First-principles data

Within r2SCAN meta-GGA, Ti4HgInC2 in P-6m2 is found to have a net spin moment of 0.00 μB per atom.